Computed values

LaAuZn3 in I4mm; DFT-r2SCAN; imaginary part of the interband dielectric function at 0.5 eV: 91; imaginary part of the interband dielectric function at 0.75 eV: 71; imaginary part of the interband dielectric function at 1 eV: 40; imaginary part of the interband dielectric function at 1.25 eV: 22; imaginary part of the interband dielectric function at 1.5 eV: 18; imaginary part of the interband dielectric function at 2 eV: 11
SmFeB4 in Pbam; DFT-r2SCAN; imaginary part of the interband dielectric function at 3 eV: 11; imaginary part of the interband dielectric function at 5 eV: 9.1
La4Bi2SbN2 in C2/m; r²SCAN+rVV10; imaginary part of the interband dielectric function at 0.5 eV: 2.5; imaginary part of the interband dielectric function at 0.75 eV: 5.2; imaginary part of the interband dielectric function at 1 eV: 6.8; imaginary part of the interband dielectric function at 1.25 eV: 6.1; imaginary part of the interband dielectric function at 1.5 eV: 11; imaginary part of the interband dielectric function at 2 eV: 16
BaPtAg2 in R3m; DFT-r2SCAN; imaginary part of the interband dielectric function at 0.5 eV: 33; imaginary part of the interband dielectric function at 0.75 eV: 24; imaginary part of the interband dielectric function at 1 eV: 12; imaginary part of the interband dielectric function at 1.25 eV: 9.4; imaginary part of the interband dielectric function at 1.5 eV: 8.5; imaginary part of the interband dielectric function at 2 eV: 7.9
NbIr4Al5 in P4/mmm; DFT-r2SCAN; imaginary part of the interband dielectric function at 3 eV: 13; imaginary part of the interband dielectric function at 5 eV: 8.1
Ni2InSi in P63/mmc; DFT-r2SCAN; imaginary part of the interband dielectric function at 3 eV: 10; imaginary part of the interband dielectric function at 5 eV: 11
Zr5Ge3N in P63/mcm; DFT-r2SCAN; imaginary part of the interband dielectric function at 0.5 eV: 39; imaginary part of the interband dielectric function at 0.75 eV: 32; imaginary part of the interband dielectric function at 1 eV: 25; imaginary part of the interband dielectric function at 1.25 eV: 19; imaginary part of the interband dielectric function at 1.5 eV: 16; imaginary part of the interband dielectric function at 2 eV: 19
Co3PdSb8 in P2/m; DFT-r2SCAN; imaginary part of the interband dielectric function at 3 eV: 27; imaginary part of the interband dielectric function at 5 eV: 8.7